Computed values

According to PBEsol, a film, in (11-20) orientation, of SrAlSiH (approximately 8 Å thick, with Cl on the outermost H sites) has an electron affinity of 3.7 eV.
According to PBEsol, a (001)-oriented alpha-CsReO4 surface in I41/amd (slab thickness = 7.3 Å) has an electron affinity of 2.9 eV.
At the PBEsol level, a sheet of Al2S3 shows an electron affinity of 3.8 eV.
According to PBEsol, a (110)-oriented Cu2SnSSe2 surface in Cmc21 (slab thickness = 17.6 Å) has an electron affinity of 4.9 eV.
At the r²SCAN+SOC level, a (001)-oriented ScSeS surface in C2/m (slab thickness = 15.1 Å) shows an electron affinity of 4.3 eV.
According to r²SCAN+SOC, the (10-10) surface of SnSiGe2 in P-3m1 (3.6 Å film, hydrogen-capped) has an electron affinity of 3.5 eV.
At the PBEsol level, a (110)-oriented Rb2PtH6 surface in Fm-3m (slab thickness = 6.0 Å) shows an electron affinity of 1.2 eV.
According to HSE06, the (100) surface of YCuO3 in Pnma (9.3 Å film) has an electron affinity of 5.1 eV.
At the HSE12 level, a (001)-oriented alpha-cristobalite BeF2 surface in P41212 (slab thickness = 9.9 Å) shows an electron affinity of 1.9 eV.
According to PBEsol, the (100) surface of CrAsTe in Pca21 (12.6 Å film) has an electron affinity of 4.6 eV.
At the HSE06 level, a (110)-oriented HC2N3 surface in Cmc21 (slab thickness = 3.9 Å) shows an electron affinity of 3.2 eV.
At the PBEsol+D3(BJ) level, a (11-20)-oriented GaAl2As3 surface in P3m1 (slab thickness = 4.0 Å) shows an electron affinity of 3.7 eV.
According to PBEsol, a (11-20)-oriented KMg2Cd2As3 surface in R-3m (slab thickness = 8.8 Å) has an electron affinity of 3.5 eV.
At the LDA level, a (101)-oriented K2OsO2Cl4 surface in I4/mmm (slab thickness = 16.3 Å) shows an electron affinity of 4.5 eV.
According to r2SCAN, a two-dimensional crystal of ordered In0.5Ga0.5Se in Pmm2 (layer number N = 1) has an electron affinity of 4.0 eV.
At the r2SCAN level, a (10-11)-oriented In2Te3 surface in R-3c (slab thickness = 12.2 Å) shows an electron affinity of 4.6 eV.
According to LDA, a (100)-oriented TlHfS2Cl surface in P21/m (slab thickness = 16.0 Å) has an electron affinity of 4.4 eV.
At the PBEsol level, a (010)-oriented BaPdO3 surface in C2/m (slab thickness = 5.6 Å) shows an electron affinity of 3.3 eV.
According to r2SCAN, a (001)-oriented HfS2 surface in Fd-3m (slab thickness = 10.2 Å) has an electron affinity of 5.0 eV.
According to BEEF-vdW, a (100)-oriented ordered In0.8Al0.2Sb surface in I-4m2 (slab thickness = 6.9 Å) has an electron affinity of 4.6 eV.
According to HSE06+D3, a two-dimensional crystal of HfSSe in Cm (2-layer) (remark: doubtful) has an electron affinity of 4.9 eV.
At the r2SCAN level, a (001)-oriented BeP2 surface in P21/c (slab thickness = 10.3 Å) shows an electron affinity of 5.0 eV.
According to HSE06, the (010) surface of InAl3As3Sb in Cm (10.4 Å film) has an electron affinity of 4.2 eV.
According to r2SCAN, a (010)-oriented ordered In0.25Al0.75Sb surface in Cm (slab thickness = 6.6 Å) has an electron affinity of 4.7 eV.